First-principles data

Crystal, Symmetry, Theory, Smallest interatomic separation [Å]
PtNi₃Si₄, P2₁/m, r²SCAN, 2.222